r2SCAN predicts that a (110)-oriented IrCoGa2 surface (P4/mmm, #123) (slab thickness = 8.3 Å) has a DOS within ~0.2 eV of EF of 0.435 states/eV per atom, a spin polarisation of the electronic states near the Fermi level of -13.73 % and a maximum local spin moment of 1.132 μ_B. optB88-vdW gives the (010) surface of ZrTiN2 (C2/m) (6.2 Å film) a DOS within ~0.2 eV of EF of 0.530 states/eV per atom.